a-In-Ga-O (In:Ga = 2:1) containing an Cl_i defect, at a site where it relaxes in charge state -1 to a chloride ion with one Cl–Ga bond of 2.57 Å and two Cl–In bonds of 2.77 and 2.95 Å, Fermi level at the CBM, relative to ½Cl2
functional: HSE06 (relaxed in HSE06)
remark: a learned potential made the glass; not checked against measurements; one site in one model; includes a lasting rearrangement of the glass
E_f (q = -1): -0.55 eV

La-doped rutile TiO2 with 1 La replacing Ti and 1 interstitial H per 16 formula units, most stable of the configurations tested, unstressed P1 structure, axes as in ideal rutile with a ≤ b
functional: DFT (LDA)
remark: the same calculation in r2SCAN+rVV10 missed its lab check; the rutile cell is partly reconstructed; the rutile cell can't hold a distortion that may lower it; the cell is polar, so this may be a frozen ferroelectric's response; undoped rutile TiO2 comes out much too soft
frequency of the soft mode polarized along a: 120 cm^-1
soft-mode frequency (E ∥ b): 52 cm^-1
soft-mode wavenumber along c: 84 cm^-1
soft-mode share of the a-axis lattice permittivity: 0.15
soft-mode fraction of the ionic dielectric constant along b: 0.21
soft-mode fraction of the ionic dielectric constant along c: 0.19

free-standing rutile (P42/mnm) TiO2(101) slab with 6 cation layers, pristine surfaces, 2D lattice optimized, areas of the initial as-cut cell
functional: HSE06 on r2SCAN+rVV10 geometries
remark: not checked against measurements
surface energy per unit area (mean of both faces): 1.11 J m-2
magnitude of the vacuum-level step across the film: 0.00 eV

reaction W(cyclo[CCHCHCHCHCH])(C6H6)* → W(C6H6)* + cyclo[CCHCHCHCHCH]* on Si-terminated tetragonal WSi2(112)
functional: rev-vdW-DF2
W–C distance in the transition state, breaking bond: 2.63 angstrom
abs(ν_imag) at the TS, rigid slab: 72 cm^-1
net charge on the adsorbate at the saddle point (Bader partitioning): -0.36 e
ZPE(TS) − ZPE(reactant state): 0.04 eV

surface-bound atomic nitrogen on tungsten (110), N coverage 1.8 atoms/nm², lowest-energy site
functional: rev-vdW-DF2
signed vertical distance of N above the clean slab's top atoms: 1.16 angstrom
r(N–nearest W): 1.99 angstrom
partial charge on N from Bader analysis: -1.25 e

dissociative attachment (e + NiS → Ni + S⁻, gas phase)
functional: B2GP-PLYP-D3(BJ)//ωB97X-D3(BJ)
remark: not checked against measurements
thermochemical threshold at 0 K: 1.12 eV

monoclinic hafnium dioxide in P2_1/c, cobalt in an interstitial position, total magnetic moment 1 μB for q = +2 and 2 μB for q = +1
functional: DFT-HSE06
total mass-weighted distortion ΔQ (+2/+1): 2.14 amu^½ Å
maximum atomic displacement between charge states +2 and +1: 0.15 angstrom

amorphous Ga2O3, O atom (bonded to 3 Ga; 2.88 Å from the defect) at an O vacancy holding one H (charge +1; as H on metal; the missing O was bonded to 3 Ga; nearest metals Ga at 1.8 Å, Ga at 1.8 Å, Ga at 2.6 Å, Ga at 3.1 Å and Ga at 3.4 Å)
functional: LAK on r2SCAN geometries
remark: such values missed their lab check; a learned potential made the glass
C_Q(¹⁷O): 6.27 MHz

elementary step CCN* → C2* + N* on the Si-terminated (011) surface of MnP-type RhSi (axes b < a < c)
functional: harmonic transition-state theory on optB88-vdW//rev-vdW-DF2
remark: the same calculation in rev-vdW-DF2 missed its lab check on barriers
200 °C forward rate constant, log10(k/s⁻¹): -12.9
300 °C forward rate constant, log10(k/s⁻¹): -8.4
400 °C forward rate constant, log10(k/s⁻¹): -5.2
log10 kb (s⁻¹ per site, unit coverages) at 300 °C: 2.6

the reaction SiHCH3* → SiCH3* + H* on Si-terminated tetragonal MoSi2(112)
functional: RPBE//rev-vdW-DF2
remark: not checked against measurements; the surface itself rearranges
reaction energy for separately adsorbed reactants and products: -0.31 eV

rs-MgO (16-f.u. supercell, 2 Mg replaced with Be), (001) epilayer with +1% biaxial strain, single SQS realization, P1 symmetry, pseudocubic lattice constants a ≤ b
functional: DFT (LDA)
remark: not checked against measurements
a: 4.177 angstrom
lattice parameter b: 4.185 angstrom
lattice constant c: 4.110 angstrom
volume per formula unit: 17.96 Å3
maximum lattice angle deviation from 90°: 0.6 degrees

B2 nickel monoaluminide, sulfur at the nickel position
functional: RPBE
remark: not checked against measurements
trace of the relaxation volume tensor: 7.2 Å3
slope of the defect formation energy versus biaxial strain in the (001) plane (tensile positive): -46 meV/%
formation energy change per unit tensile strain under [100] uniaxial stress: -14 meV/%